Simulation summary

ordered W₀.₇₅Mo₀.₂₅Ge₀.₅Si₁.₅ [Pm] (+3% uniaxial deformation along [010]) was studied in r²SCAN, where its distance from Mo to its farthest first-shell neighbor equals 2.683 Å and its average Poisson strain equals -0.363 %.

ordered AgCl₀.₅I₀.₂₅Br₀.₂₅ [Fmm2] was studied in r²SCAN, where its total energy with respect to the I-4-ordered phase equals 1.447 meV atom⁻¹.

Mn2Zn2N [P4/mmm] was studied in GGA-PBEsol, where its average DOS within approximately ±0.2 eV of the Fermi level equals 0.632 states/eV per atom, its spin polarisation near the Fermi level equals -32.34 %, its largest atomic spin magnetic moment equals 3.378 μ_B, its E_MCA (positive: easy axis, negative: easy plane) equals 0.072 meV atom⁻¹, its magnetocrystalline anisotropy constant K (K > 0 for an easy axis) equals 0.949 MJ/m³ and its M_orb for the most magnetic atomic species equals 0.023 μ_B.

Within GAM, ordered PbSe₀.₅Te₀.₅ [Fd-3m] is found to have a formation energy of -0.37 eV per atom.

Within GGA-PBEsol, TaW₂Mo₅ [P4/mmm] is found to have a volume of 15.6 Å^3/atom.

SrSn₃Ti₄O₁₂ [Amm2] (at 4 GPa) was studied in evGW0@PBEsol, where its calculated min. direct gap equals 3.182 eV.

Within r²SCAN, NaBe₄As₃ [R-3m] is found to have an electron effective mass of 0.32 m_e.

Within LDA (VWN), GeSb4STe6 [P-3m1] is found to have a calculated VBM–CBM gap of 0.23 eV.

Within EAM (force field), Co6PdPt3Ni4 [P1] is found to have a volume of 12.0 Å^3/atom.

Within r²SCAN, In₂SnS [P1] is found to have a calculated VBM–CBM gap of 0.00 eV.

Within GGA-PBEsol, Sr₂ErPt₄Ga₃ [P-4m2] is found to have a volume of 20.6 Å^3/atom.

molybdenum trisulphide (MoS₃) [Pnma] (under biaxial strain of +2.4% in the (001) plane, other dimensions fixed) was studied in r2SCAN+rVV10, where its electron effective mass equals 1.34 m_e.

anti-Ruddlesden–Popper Ca₄As₂O ((100) plane strained biaxially by -1.5%) was studied in DD-r2SCANH, where its calculated min. direct gap equals 2.370 eV.

Within PBEsol+DMFT, TiSn [I4/mmm] is found to have a largest long-lived d-shell local moment in the paramagnetic state of 0.270 μ_B, a largest equal-time local magnetic moment of any d shell of 1.681 μ_B and a quasiparticle mass enhancement 1/Z of 1.255.

Within G0W0+BSE, Cs₃H₂F [P-3m1] is found to have a binding energy of the first direct exciton of 1.116 eV, an optical gap (lowest bright exciton) of 3.917 eV, an E_onset (α = 10 μm⁻¹) of 3.752 eV, a reflectance R at λ = 589 nm of 7.272 % and an optical constant n at 589 nm of 1.738.

Cu₁₂In₃Sn [P4/mmm] was studied in vdW-DF2 (remark: doubtful: it includes the strain energy of another functional's geometry), where its formation energy equals 0.23 eV per atom.

Within HSE06, CoCuIn [I4mm] is found to have an elastic stiffness constant C13 of 125.7 GPa, an elastic stiffness constant C33 of 163.8 GPa, an elastic stiffness constant C44 of 74.29 GPa, a Poisson's ratio (Voigt–Reuss–Hill average) of 0.338, a polycrystalline longitudinal elastic wave velocity v_l of 4.639 km s⁻¹ and a polycrystalline transverse sound velocity of 2.294 km s⁻¹.

TaTiMn4B2 [Amm2] was studied in SOGGA, where its net magnetic moment μ equals 0.13 μB per atom.

Within LDA, CaPd2Sn2 [I4/mmm] (remark: doubtful: it includes the strain energy of another functional's geometry) is found to have a formation energy of -0.67 eV per atom.

KLiAuAs [R3m] was studied in GGA-PBEsol, where its volume equals 25.0 Å^3/atom.

Pd₂Co₃Ni₂ [R3m] ((11-20) plane strained biaxially by -2%) was studied in GGA-PBEsol, where its unit-cell edge length a equals 2.545 Å, its unit-cell parameter c equals 42.45 Å, its mass density equals 10.41 g/cc, its mean NN distance equals 2.435 Å, its shortest Co–X distance (X in the first shell) equals 2.375 Å and its distance from Co to its farthest first-shell neighbor equals 2.616 Å.

cubic potassium hexabromotellurate [Fm-3m] was studied in DD-PBE0, where its calculated min. direct gap equals 3.696 eV.

Within M06, Ba₂SrHgO₄ [P2/m] is found to have a calculated min. direct gap of 3.530 eV.

Within r²SCAN, Ba₂SrRuS₆ [I4/m] (remark: doubtful: the average over energy may be far from the value at the Fermi level itself, and can even change the other way) is found to have an average DOS within approximately ±0.2 eV of the Fermi level of 0.403 states/eV per atom.